First-principles data

Ga4Co2Mn (No. 166) was studied in r2SCAN meta-GGA, where its density ρ equals 8.05 g/cm³, its decomposition energy ΔEd (compound minus competing phases) equals -5 meV per atom, its crystal binding energy relative to isolated atoms equals 3.65 eV per atom and its Fermi-level density of states equals 0.35 per eV per atom.

Au2CuAsSe4 (No. 82) was studied in r2SCAN+rVV10, where its density ρ equals 7.43 g/cm³, its decomposition energy ΔEd (compound minus competing phases) equals 142 meV per atom, its crystal binding energy relative to isolated atoms equals 3.17 eV per atom and its Fermi-level density of states equals 0.25 per eV per atom.

Within r2SCAN meta-GGA, Pd3Te4 (No. 164) is found to have a density ρ of 8.53 g/cm³, a decomposition energy ΔEd (compound minus competing phases) of 22 meV per atom, a crystal binding energy relative to isolated atoms of 3.39 eV per atom and a Fermi-level density of states of 0.49 per eV per atom.

Within r2SCAN+rVV10, InScS3 (No. 11) is found to have a density ρ of 3.86 g/cm³ and a crystal binding energy relative to isolated atoms of 4.68 eV per atom.